First-principles data

According to LAK on r²SCAN geometries, an O atom (bonded to 2 In, 1 Ga and 1 Zn; 3.37 Å from the defect) at an O vacancy (charge 0; the missing O was bonded to 4 In; nearest metals In at 1.9 Å, In at 2.2 Å, In at 2.6 Å, In at 2.7 Å and Zn at 3.2 Å) in amorphous multicomponent oxide with In, Ga and Zn cations in a mole ratio of 2:1:1 (remark: such values missed their lab check; a learned potential made the glass) has a nuclear quadrupole coupling constant C_Q of ¹⁷O of 2.59 MHz.
According to PBEsol on r²SCAN geometries, an added aluminum atom in densified amorphous SiO2 (defect charge +1, EF at mid-gap, mean over cells (lowest-energy site in each)) (remark: not checked against measurements; the glass is a bond-switching model) has an incorporation energy with respect to bulk Al of 0.63 eV and a solution energy referenced to the isolated Al atom of -3.18 eV.
According to r²SCAN+rVV10, Y,Ta-codoped polar orthorhombic Hf0.5Zr0.5O2 (Pca2₁) with 6.25% Y and 6.25% Ta on the cation sites ((001)-oriented film at +2% biaxial strain, single Hf14Zr14Y2Ta2O64 special quasirandom structure) has a mean Bader charge on Y atoms of 2.26 e, a mean Bader charge on Hf atoms of 2.73 e, a mean Bader charge on Zr atoms of 2.69 e, a mean Bader charge on Ta atoms of 3.03 e and a mean Bader charge on O atoms of -1.35 e.
At the r²SCAN+rVV10 level, a Cl atom (in Cl3Hf; bonded to Hf; Cl-Hf 2.38 Å) of reacted HfCl4 (split into Cl3Hf (on Al and Ru) and Cl (on Al and Ru)) on clean RuAl(110) surface (adsorbed at an areal density of 1.00/nm²) (remark: other products may be lower) shows a vertical offset Δz from the highest non-H atom of the pre-adsorption surface of 2.9 Å.
According to ωB97M-V//ωB97X-D3(BJ), the gas-phase dissociation AsCl2(OtBu)⁻ → AsCl(OtBu) + Cl⁻ (remark: not checked against measurements) has an energy of dissociation at 0 K of 1.19 eV.
At the hybrid DFT (HSE06) level, oxygen vacancy with incorporated nitrogen near the interface between amorphous HfO2 and the amorphous InGaZn4O7 beneath it (a-InGaZn4O7 side of interface 2, d = 0.9 Å) (remark: one site in one model) shows a spin-only total magnetic moment of the supercell, charge state +4 of 1 μ_B, a closest-neighbor bond length of the N atom, to O, charge state +4 of 1.32 Å, an IAO charge on the nitrogen atom (q = +4) of 0.08 e and a peak single-atom spin from Hirshfeld population analysis, on N, in the +4 charge state of 0.52 μ_B.
At the transition-state theory on r²SCAN+rVV10 level, tetraisopropoxohafnium adsorbed on a full inhibitor layer of aniline (bound by aniline → C6H6N* + ½ H2; 1.9 per nm²), less one molecule per cell, on bare Ru(0001) (1.57 nm² cell, gas at 10 Pa) (remark: not checked against measurements; with estimated vibrations) shows a lg θeq for molecular adsorption at 250 °C, with no reactions considered of 0.0.
At the r²SCAN with HSE06 band edges level, a silicon interstitial defect in corundum (Al2O3) (remark: a lower state may be missing; an unsure finite-size correction; the host's gap may be too narrow) shows a (+4/+3) CTL above the VBM of 4.00 eV, a (+4/+3) CTL below the CBM of 4.11 eV, a (+3/+2) CTL above the VBM of 4.67 eV and a (+3/+2) CTL below the CBM of 3.44 eV.
According to B3LYP-D4/C-PCM with no outer waters, [CrO4]²⁻(aq) (tetrahedral shape, 2S + 1 = 1) has a Cr–oxo bond length of 1.643 Å.
According to DFT-PBEsol, Sc-doped wurtzite GaN with Sc on 16.7% of cation sites ((0001)-oriented film at -1% biaxial strain, single Ga40Sc8N48 special quasirandom structure) (remark: the same calculation in HSE06 missed its lab check) has a calculated bandgap energy (counting any defect levels) of 2.38 eV.
According to r²SCAN-D4//ωB97X-D3(BJ), dissociative ionization of gaseous TaCl(OH) to TaCl⁺ + OH + 2e⁻ by electron impact (remark: not checked against measurements; a ground state's spin is unsure) has a thermodynamic energy threshold E_thr at 0 K of 13.04 eV.
At the DFT (LDA) level, Al-substituted polar orthorhombic HfO2 with Al on 6.25% of cation sites and 1.56% of the O sites vacant to compensate it (+2% biaxial strain relative to the polar phase's (001) plane, lowest-energy orientation for this phase, one Hf30Al2O63 SQS cell) (remark: not checked against measurements) shows a shortest axis of the pseudocubic unit cell of 4.898 Å, an intermediate axis length of the pseudocubic unit cell of 5.058 Å and a longest pseudocubic lattice constant of 5.270 Å.
According to DD-PBE0, O-site Cl in amorphous In-Zn mixed oxide ([In]:[Zn] = 1:1) (threefold O site in the pristine host, with Zn at 1.95 Å and In at 2.05 and 2.11 Å) (remark: a learned potential made the glass; not checked against measurements; one site in one model; includes a lasting rearrangement of the glass) has a (+1/-1) CTL below the CBM of -0.85 eV.
According to DFT-PBEsol, layered hexagonal Al0.67Sc0.33N doped with 4.17 cat% Gd, held flat (zero stress, one Al30Sc16Gd2N48 special quasirandom structure (SQS)) (remark: not checked against measurements) has an a lattice parameter of 3.462 Å and a lattice parameter c of 4.330 Å.
According to r²SCAN+rVV10, HCHO adsorbed on Si(100)-(2×1), with one OH and one H on each dimer, and every OH on the same side of the row (coverage 0.85 per nm², intact) (remark: not checked against measurements; at best metastable, as a reacted form is lower in r2SCAN+rVV10) has an adsorption energy E_ads (negative = exothermic) of -0.54 eV.
According to transition-state theory with Eckart tunneling on r²SCAN-D4//ωB97X-D3(BJ), the gas-phase reaction MoO2Br2 + Si(NH2)(OSiH3)3 → MoO(NHSi(OSiH3)3)(OH)Br2 (second reactant: a molecular model of an amino group on oxide; surface modeled: silicon oxynitride) (remark: not checked against measurements; another of the model's groups binds in the highest saddle, which may lie too low) has a log10 k_HPL at 100 °C (k in cm³/molecule/s) of -28.4, a log10 k_HPL at 200 °C (k in cm³/molecule/s) of -26.2, a log10 k_HPL at 300 °C (k in cm³/molecule/s) of -24.8 and a log10 k_HPL at 400 °C (k in cm³/molecule/s) of -23.7.
At the r²SCAN ΔSCF on r²SCAN+rVV10 geometries level, a C atom (bonded to 3 H and O; one of 4 alike) of intact adsorbed Ti(OMe)4 on clean NiAl(110) surface (adsorbed at an areal density of 1.08/nm²) (remark: not checked against measurements) shows a core-level C 1s binding-energy shift (relative to C bonded to 3 H and O in gaseous Ti(OMe)4, after adding the adsorbate-free surface's work function) of -0.72 eV, an initial-state part of the C 1s shift (relative to C bonded to 3 H and O in gaseous Ti(OMe)4, after adding the adsorbate-free surface's work function) of 1.30 eV and a final-state (screening) part of the C 1s shift (relative to C bonded to 3 H and O in gaseous Ti(OMe)4, after adding the adsorbate-free surface's work function) of -2.02 eV.
At the RPBE on rescaled rev-vdW-DF2 geometries level, Hf substituting for one Ir atom at a depth of 0.8 Å in Si-terminated IrSi(011) (indices refer to a cell with b < a < c) (remark: the same calculation in rev-vdW-DF2 missed its lab check on pure metals) shows a formation energy of substitutional Hf on the Ir site (referenced to the elemental solids) of 0.38 eV.
At the DFT (LDA) level, wurtzite GaN alloyed with Mg and Si at 8.33% and 8.33% of the cation sites, respectively (stress-free, Ga40Mg4Si4N48 SQS supercell, one configuration, monodomain) (remark: the same calculation in r2SCAN+rVV10 missed its lab check) shows a d33 of 3.1 pm/V, a d31 of -1.6 pm/V, a d15 of -3.6 pm/V and a thin-film piezoelectric coefficient d33,f along c, substrate-clamped of 2.22 pm/V.
At the DFT (LDA) level, wurtzite AlN alloyed with Ga and La at 8.33% and 8.33% of the cation sites, respectively (stress-free, Al40Ga4La4N48 SQS supercell, one configuration, monodomain) (remark: not checked against measurements) shows an elastic modulus C11 of 325 GPa, an elastic modulus C12 of 139 GPa, an elastic modulus C13 of 113 GPa, an elastic modulus C33 of 324 GPa and an elastic modulus C44 of 86 GPa.
At the DFT (r2SCAN) level, an In atom (bonded to 6 O; 3.52 Å from the defect) at an O vacancy (charge 0; the missing O was bonded to 2 In and 1 Zn; nearest metals Zn at 1.7 Å, In at 1.9 Å, In at 2.1 Å, In at 3.3 Å and Zn at 3.5 Å) in amorphous multicomponent oxide with In, Ga and Zn cations in a mole ratio of 2:1:3 (remark: such values missed their lab check, which had only other elements; a learned potential made the glass; it may ionize in a larger cell) shows a C_Q (e²qQ/h) of ¹¹⁵In of 144 MHz and a ηQ of 0.79.
At the PBEsol (partly with r²SCAN force constants) + T-matrix and Boltzmann transport level, gadolinium incorporated on the carbon sublattice in 3C-SiC (space group F-43m) (q = +3, Gd relaxed off-site, no electron–phonon scattering, defect density 1e20 cm⁻³) (remark: the same calculation in r2SCAN missed its lab check on dopants that give free carriers; the defect's scattering is probably a little low; from a small supercell, whose images affect the defect strongly) shows a defect contribution to the mean phonon scattering rate at 2 THz of 17 ns⁻¹, a defect contribution to the mean phonon scattering rate at 3 THz of 97 ns⁻¹, a defect contribution to the mean phonon scattering rate at 4 THz of 280 ns⁻¹, a defect contribution to the mean phonon scattering rate at 6 THz of 120 ns⁻¹, a defect contribution to the mean phonon scattering rate at 8 THz of 200 ns⁻¹ and a defect contribution to the mean phonon scattering rate at 12 THz of 200 ns⁻¹.
At the HISS level, the complex formed by a hydrogen interstitial defect and germanium incorporated on the gallium sublattice in hexagonal GaN (total spin moment of 1 μB in the +1 charge state and 0 μB in the 0 charge state, with a metastable structure in the 0 charge state) (remark: one charge is never the lowest (negative U); the pair isn't bound at some charges; such values missed their lab check) shows a FWHM at 0 K of the luminescence from hole capture by a centre of charge 0 of 0.47 eV.
At the ωB97M-V/C-PCM//B3LYP-D4 level, Ge–H bond oxidation by peracetic acid (PAA) in water for the Ge(SiH3)2(OH)-H cluster model of SiGe (one-step oxidation, [etchant] = 1 M, 3 extra explicit H2O) (remark: this method missed its lab check; the change with temperature is unreliable; B3LYP-D4 and ωB97M-V disagree, so the saddle may be misplaced; probably too high, as this functional overestimates saddles with a long O-O bond; ωB97M-V's barriers for Ge and SiGe are far above those from measured etch rates) shows a per-bond log10 TST rate (rate in s⁻¹) for 1 M etchant at T = 80 °C of -8.1.
According to r²SCAN+rVV10, a shorted metal-ferroelectric-metal structure of Pca2_1 HfO2(001) with W(110) as top and bottom electrodes (8 cation planes thick, bcc W strained to fit the film, abrupt single-domain model, polarization counted from cubic fluorite, at the interface that the polarization points away from) (remark: not checked against measurements) has a number of contacts per unit area between film O and electrode W atoms of 19.1 per nm², a shortest O(film)–W(electrode) distance of 2.06 Å, a mean interfacial bond length between film O and electrode W of 2.18 Å, a number of contacts per unit area between film Hf and electrode W atoms of 28.0 per nm², a shortest Hf(film)–W(electrode) distance of 2.92 Å and a mean interfacial bond length between film Hf and electrode W of 3.43 Å.
According to r²SCAN+rVV10, a freestanding anatase (I41/amd) TiO2 (100) slab with 8 cation layers ((2×1) surface cell of 72 Å², 4 HCl adsorbed per side) (remark: not checked against measurements; sensitive to the arrangement of H) has a vacuum-level difference ΔE_vac between the two sides (absolute value) of 0.01 eV and an IE shift vs. bare film (from bulk Ev, avg. of both faces) of 1.06 eV.
According to transition-state theory on rev-vdW-DF2//r²SCAN+rVV10, the reaction O-H* + HfCp(NMe2)3 → O-Hf(C5H5)(NMe2)2* + HNMe2 (HfCp(NMe2)3 = (cyclopentadienyl)tris(dimethylamido)hafnium) at a full inhibitor layer of 2,2,6,6-tetramethyl-3,5-heptanedione (enol) (bound by Hthd + OH* → C11H19O2* + H2O; 1.7 per nm²), less one molecule per cell, on amorphous HfO2 with 6.7 OH per nm² (1.19 nm² cell, gas at 10 Pa) (remark: not checked against measurements; one patch of a glass that a learned potential made; with estimated vibrations) has a log10 of the net rate per site in s⁻¹ at 150 °C, for this reaction in the absence of competing ones of 1.7, a log10 of the net rate per site in s⁻¹ at 250 °C, for this reaction in the absence of competing ones of 0.5 and a log10 of the net rate per site in s⁻¹ at 350 °C, for this reaction in the absence of competing ones of -0.2.
According to r²SCAN on r²SCAN+rVV10 geometries, a Cl atom (bonded to Ti, and to Ir of the surface; one of 3 alike) of intact adsorbed TiCl4 on bare Ir(111) (coverage 0.98 per nm²) has an initial-state Bader charge of Cl (no core hole) of -0.48 e, a QTAIM charge of Cl in the presence of the core hole, including the hole's charge of 0.00 e, a Bader electron gain ΔN of the adsorbate in response to core ionization (overestimates the transferred charge) of 0.63 and a spread of initial-state Cl 2p3/2 binding-energy shifts over like sites (maximum minus minimum) of 0.15 eV.
According to r²SCAN on r²SCAN+rVV10 geometries, the reaction As-As + H2O → As-OH + H-As of one molecule with one As-As bond in amorphous As2Se3 (at one 2.57 Å bond picked as typical, with the attacked As bonded to 2 Se and 1 As, and the leaving As to 2 Se and 1 As at angles of 96° and 97° to the bond) (remark: not checked against measurements; a learned potential made the glass) has an E(pre-reaction complex) − E(empty glass) − E(free molecule) of -0.05 eV.
According to LAK on r²SCAN geometries, an O atom (of a hydroxyl; neighbours Zn at 2.04 Å (which has 6 O), Zn at 2.06 Å (4 O), In at 2.24 Å (6 O); H at 0.975 Å; 0.98 Å from the defect) at interstitial H (charge +1; as a hydroxyl; nearest metals Zn at 2.4 Å, Zn at 2.5 Å, Ga at 2.6 Å, In at 2.8 Å and Zn at 2.8 Å) in a-InGaZnO4 obtained at a quenching rate of 270 K ps⁻¹ (remark: such values missed their lab check; a learned potential made the glass; includes a lasting rearrangement of the glass) has a nuclear quadrupole coupling constant C_Q of ¹⁷O of -5.99 MHz and a ηQ of 0.34.
According to a collision-limit estimate on r²SCAN-D4//PBE0-D3(BJ), the gas-phase reaction ZnH(NH2) → Zn(NH2) + H (remark: not checked against measurements) has an upper limit of log10 k∞ (k∞ in s⁻¹) at 200 °C of -20.3, an upper limit of log10 k∞ (k∞ in s⁻¹) at 300 °C of -13.9 and an upper limit of log10 k∞ (k∞ in s⁻¹) at 400 °C of -9.4.
According to B2GP-PLYP-D3(BJ)//ωB97X-D3(BJ), the gas-phase dissociative ionization e⁻ + GeMe2Cl → GeMeCl + CH3⁺ + 2 e⁻ (remark: not checked against measurements) has a thermodynamic energy threshold E_thr at 0 K of 11.47 eV.